Simulation summary

Q: What does r2SCAN+rVV10//rev-vdW-DF2 give for H2 on O-precovered Ru(0001) (7.9 O/nm²) (lateral cell area: 1.02 nm²) (remark: the same calculation in rev-vdW-DF2 missed its lab check on clean surfaces; it may split as it lands)?
A: The change in adsorbate binding energy from the clean surface (positive = weakened, negative = strengthened) is 0.24 eV.

Q: What does optB88-vdW//rev-vdW-DF2 give for O adatom on the Mo(110) surface with an initial (CH3)3CN areal density of 2.9 nm⁻² (lateral cell area: 1.75 nm²) (remark: the same calculation in rev-vdW-DF2 missed its lab check on clean surfaces; the clean surface's cell may differ in width)?
A: The change in adsorbate binding energy from the clean surface (positive = weakened, negative = strengthened) is -0.11 eV.